DFT results

GGA-PBEsol predicts that CaZn₂P₂ [P-3m1, #164] has a lowest optical phonon at the zone centre (negative if imaginary) of 90.89 cm⁻¹. GGA-PBE predicts that cadmium sulphide [P6₃mc, #186] (at 1 GPa) has a lowest optical phonon at the zone centre (negative if imaginary) of 33.36 cm⁻¹. SevenNet-0 (machine-learned potential) predicts that scandium aluminate [R3m, #160] has a lowest optical phonon at the zone centre (negative if imaginary) of 201.3 cm⁻¹. SevenNet-0 (machine-learned potential) gives TiNbCoAl₃ [Amm2, #38] (remark: doubtful: it relaxed to a cell whose proportions differ from the given one's by over 8%) a lowest optical phonon at the zone centre (negative if imaginary) of 80.29 cm⁻¹. r²SCAN predicts that KTO [Pm-3m, #221] (-3% biaxial strain in the (001) plane) has a lowest optical phonon at the zone centre (negative if imaginary) of -182.0 cm⁻¹. PET-OMat-S (machine-learned potential) gives SrLa2FeO6 [R-3] a lowest optical phonon at the zone centre (negative if imaginary) of -51.57 cm⁻¹. GGA-PBEsol gives zirconium orthosilicate [P2₁/c, #14] (on the lattice of GeSiO4) a lowest optical phonon at the zone centre (negative if imaginary) of -193.4 cm⁻¹, a mean electronic relative permittivity of 5.008 and a long-wavelength refractive index (mean over directions) of 2.238. When unstrained ZrSiO4 (zircon, I41/amd) is measured, the electronic permittivity is 3.84 (above 10^12 Hz) and the refractive index is 1.95 (average value). PET-OMat-S (machine-learned potential) gives CeAl4 [I4/mmm] a lowest optical phonon at the zone centre (negative if imaginary) of 105.6 cm⁻¹. GGA-PBEsol gives wurtzite MgSe [P63mc] a lowest optical phonon at the zone centre (negative if imaginary) of 53.71 cm⁻¹ and a mean electronic relative permittivity of 4.725. In the lab, MgSe (rock-salt, Fm-3m) shows an electronic permittivity of 5.95. GGA-PBEsol predicts that ordered Hf₀.₅Zr₀.₅O₂ [I4₁/a, #88] has a lowest optical phonon at the zone centre (negative if imaginary) of 85.90 cm⁻¹, a mean electronic relative permittivity of 5.365, a long-wavelength refractive index (mean over directions) of 2.316 and a birefringence (extraordinary less ordinary index) of -0.115. MACE-MPA-0 (machine-learned potential) gives NaCoCl₃ [Cmcm, #63] a lowest optical phonon at the zone centre (negative if imaginary) of 62.35 cm⁻¹. MACE-MPA-0 (machine-learned potential) gives ordered In₀.₂Ga₀.₈P₀.₈Sb₀.₂ [R3m, #160] a lowest optical phonon at the zone centre (negative if imaginary) of 39.76 cm⁻¹. PBE+D3(BJ) gives SbI₃Cl₈ [P-1, #2] a lowest optical phonon at the zone centre (negative if imaginary) of 37.85 cm⁻¹. PET-OMat-S (machine-learned potential) gives tetragonal double perovskite Sr₂IrCoO₆ a lowest optical phonon at the zone centre (negative if imaginary) of 33.46 cm⁻¹. GGA-PBEsol gives CdHgBe2S4 [P3m1] (+1.5% uniaxial strain along [0001], other dimensions held) a lowest optical phonon at the zone centre (negative if imaginary) of 26.97 cm⁻¹. PET-MAD-S 1.6+D3(BJ) (machine-learned potential) gives rhombohedral GaLaO3 [R-3c] (+2.4% biaxial strain in the (0001) plane, other dimensions held) a lowest optical phonon at the zone centre (negative if imaginary) of 68.11 cm⁻¹.